A neutral antimony vacancy defect in ordered ScAs₀.₅Sb₀.₅ (space group P6₃/mmc, No. 194) (supercell size: 32 atoms) was studied in PBEsol, where its N(E) within ~0.4 eV of EF equals 0.445 states/eV per atom.

Within PBEsol, a neutral boron interstitial defect in Zr₅CN₄ (space group Immm, No. 71) (supercell size: 30 atoms) is found to have a N(E) within ~0.4 eV of EF of 0.292 states/eV per atom.

S substituting for Te (site 1 of 2) in mitrofanovite Pt3Te4 (space group R-3m) (1 in 16) was studied in optB88-vdW, where its N(E) within ~0.4 eV of EF equals 0.343 states/eV per atom.

A neutral palladium vacancy defect (site 4 of 5) in MgSc₃Pd₁₂ (space group P4/mmm, No. 123) (supercell size: 32 atoms) was studied in r2SCAN+SOC, where its N(E) within ~0.4 eV of EF equals 0.668 states/eV per atom.

Within SCAN+rVV10, substitutional chromium on the platinum site in PtCu₃ (space group Pm-3m, No. 221) (1/8 substitution) (remark: doubtful: the average over energy may be far from the value at the Fermi level itself, and can even change the other way) is found to have a N(E) within ~0.4 eV of EF of 0.437 states/eV per atom.

Within optB88-vdW, a neutral zirconium-on-niobium antisite in Zr₃Nb₂Ge₃ (space group P6₃/mcm, No. 193) (supercell size: 32 atoms) is found to have a N(E) within ~0.4 eV of EF of 0.594 states/eV per atom.

Substitutional lanthanum on the calcium site (site 2 of 3) in ordered Sr₀.₃₇₅Ca₀.₆₂₅ (space group Cmmm, No. 65) (1/20 substitution) was studied in r²SCAN, where its N(E) within ~0.4 eV of EF equals 1.193 states/eV per atom.

Hf₄NbVGe₄ (space group P4/m, No. 83) was studied in PBEsol, where its N(E) within ~0.4 eV of EF equals 0.554 states/eV per atom, its VRH shear modulus G equals 101.2 GPa, its aggregate Young's modulus Y (VRH) equals 250.4 GPa, its highest Γ-point phonon frequency of the simulation cell equals 278.9 1/cm, its formation energy referenced to the P4/mbm phases of Hf₂NbGe₂ and Hf₂VGe₂ equals 4.255 meV per atom and its Poisson's ratio from the Hill-averaged bulk and shear moduli equals 0.237.

HfSeTe (space group C2/m, No. 12) was studied in r²SCAN (remark: doubtful: the average over energy may be far from the value at the Fermi level itself, and can even change the other way), where its N(E) within ~0.4 eV of EF equals 0.104 states/eV per atom.

Within HSE06, a neutral strontium vacancy defect in SrPd₂Ga₃ (space group P6/mmm, No. 191) (supercell size: 36 atoms) is found to have a N(E) within ~0.4 eV of EF of 0.401 states/eV per atom.

rock-salt TaC was studied in HSE06, where its N(E) within ~0.4 eV of EF equals 0.269 states/eV per atom.

Within r²SCAN, a neutral copper-on-tin antisite in MgCu₉Sn₂ (space group C2/m, No. 12) (supercell size: 36 atoms) is found to have a N(E) within ~0.4 eV of EF of 0.354 states/eV per atom.

Within LDA, Ba₃Cu₄P₄ (space group P-3m1, No. 164) is found to have a N(E) within ~0.4 eV of EF of 0.437 states/eV per atom.

Substitutional lead on the aluminum site in ZnGa₈Al₂ (space group Cmmm, No. 65) (1/6 substitution) was studied in PBEsol (remark: doubtful: the cells may differ in a second way, such as a distortion that only some of them made, so their differences needn't come from the stated change), where its N(E) within ~0.4 eV of EF equals 0.362 states/eV per atom.

Within r2SCAN+rVV10, a neutral Cl-on-Tc antisite in TcCl3 (space group C2/m) (32-atom cell) is found to have a N(E) within ~0.4 eV of EF of 0.651 states/eV per atom.

Within r²SCAN, substitutional copper on the platinum site in TaMoRu₃Pt₃ (space group P-6m2, No. 187) (1/9 substitution) is found to have a N(E) within ~0.4 eV of EF of 0.588 states/eV per atom.

Within HISS, substitutional tellurium on the iodine site (3-fold site) in Rb₂NbBr₂I₄ (space group C2/m, No. 12) (1/16 substitution) is found to have a N(E) within ~0.4 eV of EF of 0.222 states/eV per atom.

Within OFR2, a neutral yttrium-on-tin antisite in Y₆CoSn₂ (space group P31m, No. 157) (supercell size: 27 atoms) is found to have a N(E) within ~0.4 eV of EF of 1.101 states/eV per atom.

Substitutional bismuth on the niobium site (6-fold site) in ordered NbWS₃.₅Te₀.₅ (space group Cm, No. 8) (1/8 substitution) was studied in r2SCAN+D3(BJ) (remark: doubtful: the cells may differ in a second way, such as a distortion that only some of them made, so their differences needn't come from the stated change), where its N(E) within ~0.4 eV of EF equals 0.346 states/eV per atom.

Within r²SCAN, As substituting for C (site 4 of 7) in GeSi7C7Sn (space group R3m) (3.57% As) is found to have a N(E) within ~0.4 eV of EF of 0.093 states/eV per atom.

Within HSE12s, AuNi₅Se₈ (space group F-43m, No. 216) is found to have a N(E) within ~0.4 eV of EF of 0.463 states/eV per atom.

Substitutional potassium on the cesium site in CsTcCl₆ (space group R-3m, No. 166) (1/4 substitution) was studied in PBEsol (remark: doubtful: the average over energy may be far from the value at the Fermi level itself, and can even change the other way), where its N(E) within ~0.4 eV of EF equals 0.857 states/eV per atom.

Substitutional gold on the platinum site in PtPd₃ (space group P-6m2, No. 187) (dopant: Au, 11.1%) was studied in mBEEF, where its N(E) within ~0.4 eV of EF equals 1.630 states/eV per atom.

Within TM, ordered Sc₄Pt₃Sn₀.₅Ge₀.₅ (space group Fmm2, No. 42) is found to have a N(E) within ~0.4 eV of EF of 0.670 states/eV per atom and a formation energy referenced to the Pmm2 phases of Sc₄Pt₃Ge and Sc₄Pt₃Sn of 5.198 meV per atom.

Within HSE06, substitutional silicon on the carbon site in Co₃GaC (space group Pm-3m, No. 221) (1/7 substitution) is found to have a N(E) within ~0.4 eV of EF of 0.328 states/eV per atom.

Within LDA, Ti2Mo2S7Te (space group P3m1) is found to have a N(E) within ~0.4 eV of EF of 0.396 states/eV per atom, a spin polarisation in the vicinity of the Fermi level of 3.81 % and a largest local magnetic moment (spin contribution) of 0.308 μB.

Substitutional lead on the indium site in NbIn (space group I4/mmm, No. 139) (1/12 substitution) was studied in r²SCAN (remark: doubtful: the cells may differ in a second way, such as a distortion that only some of them made, so their differences needn't come from the stated change), where its N(E) within ~0.4 eV of EF equals 0.553 states/eV per atom.

PbSiC₂ (space group Amm2, No. 38) was studied in PBEsol, where its N(E) within ~0.4 eV of EF equals 0.270 states/eV per atom.

Within LDA, substitutional cadmium on the aluminum site in Nb₂Cr₃Al (space group R-3m, No. 166) (1/4 substitution) is found to have a N(E) within ~0.4 eV of EF of 0.717 states/eV per atom.

Within r2SCAN+SOC, substitutional cadmium on the gallium site (site 2 of 5) in Ba₂CuGa₇ (space group Cmm2, No. 35) (1/21 substitution) (remark: doubtful) is found to have a N(E) within ~0.4 eV of EF of 0.343 states/eV per atom.

Within HSEsol, LaIn₂Sn (space group P4/mmm, No. 123) is found to have a N(E) within ~0.4 eV of EF of 0.409 states/eV per atom.

PdNi₂Sn₄ (space group P-1, No. 2) was studied in N12, where its N(E) within ~0.4 eV of EF equals 0.414 states/eV per atom.